Simulation summary

DFT-PBEsol run on KBaP in No. 216 (remark: doubtful) finished: hole mass (harmonic mean over directions) = 1.199 m_e
r2SCAN-L run on In4Al3PAs6 in R3m finished: hole mass (harmonic mean over directions) = 0.171 m_e
DFT-r2SCAN run on wurtzite magnesium telluride, +1.8% shear strain between [1-100] and [11-20] finished: hole mass (harmonic mean over directions) = 0.507 m_e, energy relative to the unstrained cell = 0.446 meV/atom, shear stress = 0.234 GPa
SCAN run on HfSn3S7Se in No. 160 finished: hole mass (harmonic mean over directions) = 1.219 m_e
DFT-PBEsol run on Ga5ScN6 in Pmm2 finished: hole mass (harmonic mean over directions) = 0.486 m_e, shear modulus (Hill average) = 82.23 GPa, Young's modulus (Hill average) = 213.7 GPa, Poisson's ratio (Hill average) = 0.299, longitudinal speed of sound in a polycrystal = 7.169 km/s
DFT-r2SCAN run on Hf3Ti2O10 in No. 166 finished: hole mass (harmonic mean over directions) = 0.702 m_e
DFT-HSE06 run on Na2CaGe in No. 225 (remark: doubtful: the gap is so narrow that the bands may be inverted) finished: hole mass (harmonic mean over directions) = 0.050 m_e
r2SCAN+rVV10 run on C6H14F2N2O10Sn2 in No. 2 (remark: doubtful) finished: hole mass (harmonic mean over directions) = 2.501 m_e
SCAN run on TiGeO4 in No. 14 finished: hole mass (harmonic mean over directions) = 1.665 m_e
r2SCAN+rVV10+SOC run on MgHg2ZnTe4 in No. 115, -1% uniaxial strain along [001] finished: hole mass (harmonic mean over directions) = 0.114 m_e
rev-vdW-DF2 run on Al2SeSCl2 in No. 6, +2.4% uniaxial strain along [010] finished: hole mass (harmonic mean over directions) = 1.396 m_e, median energy of the optical transitions = 7.069 eV
GLLB-SC run on Cs4RbCuSb2 in R-3m finished: hole mass (harmonic mean over directions) = 1.222 m_e
HSE06+D3(BJ) run on C12H16CdN2S8 in C2/m, -0.8% biaxial strain in the (010) plane (remark: doubtful) finished: hole mass (harmonic mean over directions) = 2.969 m_e
DFT-r2SCAN run on Cs2PdHg2Cl8 in No. 12 (remark: doubtful) finished: hole mass (harmonic mean over directions) = 4.857 m_e
r2SCAN+rVV10 run on C28H22O2S4 in No. 14, at 1.5 GPa (remark: doubtful: the cell isn't fully relaxed) finished: hole mass (harmonic mean over directions) = 1.307 m_e
DFT-PBEsol run on Fr2NiF6 in Fm-3m finished: hole mass (harmonic mean over directions) = 3.020 m_e, shear modulus (Hill average) = 6.79 GPa, Young's modulus (Hill average) = 18.22 GPa, elastic constant C11 = 28.16 GPa, elastic constant C12 = 14.53 GPa
DFT-r2SCAN run on Ga2SeTe2 in Imm2, +0.75% uniaxial strain along [100] (remark: doubtful) finished: hole mass (harmonic mean over directions) = 0.421 m_e
optB88-vdW run on 6H-silicon carbide in No. 186, +1.5% shear strain between [1-100] and [11-20] finished: hole mass (harmonic mean over directions) = 0.746 m_e; vs experimental value: unstrained SiC (6H, P63mc): hole mass 1 m_e
DFT-PBEsol run on MgAuF5 in P-1 (remark: doubtful) finished: hole mass (harmonic mean over directions) = 2.974 m_e
DFT (LDA) run on AuAlTe2 in No. 122 finished: hole mass (harmonic mean over directions) = 0.106 m_e, shear modulus (Hill average) = 18.39 GPa, Young's modulus (Hill average) = 50.24 GPa, elastic constant C11 = 79.08 GPa, elastic constant C12 = 55.37 GPa
DFT-r2SCAN run on Ga4TaNb3O16 in No. 5 (remark: doubtful) finished: hole mass (harmonic mean over directions) = 2.141 m_e
DFT (LDA) run on Cd3Mg2Te5 in No. 160, +2.4% biaxial strain in the (0001) plane finished: hole mass (harmonic mean over directions) = 0.241 m_e
rVV10 run on C2H8ClN5O in No. 2 (remark: doubtful) finished: hole mass (harmonic mean over directions) = 3.674 m_e
rev-vdW-DF2 run on MoW3S8 in No. 44 finished: hole mass (harmonic mean over directions) = 0.716 m_e
DFT-r2SCAN run on Ti3Pt2NiSi3 in No. 156, +2% uniaxial strain along [11-20] (remark: doubtful) finished: hole mass (harmonic mean over directions) = 0.910 m_e
rVV10 run on C28H14O6 in No. 14 finished: hole mass (harmonic mean over directions) = 2.675 m_e
DFT (LDA) run on Rb2LiNF6 in Fm-3m (remark: doubtful) finished: hole mass (harmonic mean over directions) = 3.333 m_e
DFT-PBEsol run on Al5Sb3Se3 in No. 25, +1.6% uniaxial strain along [010] finished: hole mass (harmonic mean over directions) = 0.260 m_e, energy relative to the unstrained cell = 1.440 meV/atom, uniaxial stress, positive in tension = 1.046 GPa
DFT-PBEsol run on Li2ZnBr2I2 in No. 1, +2% uniaxial strain along [010] finished: hole mass (harmonic mean over directions) = 1.001 m_e, energy relative to the unstrained cell = 0.368 meV/atom, uniaxial stress, positive in tension = 0.202 GPa
PBEsol+D3(BJ) run on Ag2CdSiS2Se2 in No. 5 finished: hole mass (harmonic mean over directions) = 0.996 m_e
DFT-r2SCAN run on Sc2InGa2N5 in R3m finished: hole mass (harmonic mean over directions) = 0.506 m_e
r2SCAN-L run on LiZrCoSi in No. 216, on the lattice of LiZrIrSi finished: hole mass (harmonic mean over directions) = 1.384 m_e, largest spin moment on one atom = 0.005 μB